monoclinic Ga2O3, Mg_Ga-C_O pair, charge 0, spin 1/2, on the O site with 3 Ga at a mean 1.91 Å and the Ga site with 6 O at a mean 2.00 Å, about C1 symmetry, nucleus: Ga with 3 O at 1.83 to 1.89 Å and 1 C at 1.93 Å, 1.93 Å from the atom with the most spin by r2SCAN on HSE06 geometries -> ⁶⁹Ga quadrupole coupling constant -42.4 MHz, local spin population from Voronoi analysis 0.012 electrons
wurtzite GaN (space group P63mc), Al on Ga's site next to Mn on Ga's site, charge -1, spin 5/2, about C1 symmetry, nucleus: Ga with 4 N at 1.91 to 1.96 Å, 3.19 Å from the atom with the most spin by HSE06 -> ⁶⁹Ga quadrupole coupling constant -10.4 MHz, nuclear quadrupole coupling asymmetry η 0.04, local spin population from Voronoi analysis 0.007 electrons, atomic s spin population ρs (PAW sphere) 0.002 electrons, PAW-sphere p spin population of the atom 0.002 electrons, Nd↑ − Nd↓ in the atom's PAW sphere 0.002 electrons